1. orthorhombic AgCo$_2$F$_8$Ga in Cmmm: DFT-PBEsol (remark: not the ground state) max. atomic spin moment m$_s$ 2.591 μB